Au₃AgPb₄ (space group No. 160) by SevenNet-l3i5 (machine-learned potential) (remark: without LO-TO splitting) => highest Γ-point phonon frequency 95 cm^-1
Li4AlGa3O8 (space group P1) by evGW0@PBEsol => theoretical VBM–CBM gap 6.4 eV
PdAgCuO₄ (space group No. 74), +1% biaxial strain parallel to (001) by r2SCAN meta-GGA => longest Cu–neighbour distance in the first coordination sphere 1.916 Å, ε_⊥ (normal to the (001) plane) -1.375 %
ordered CdS₀.₂₅Se₀.₅Te₀.₂₅ (space group No. 115), uniaxial [001] strain of +1%, laterally clamped by HSE06 hybrid DFT => theoretical VBM–CBM gap 1.3 eV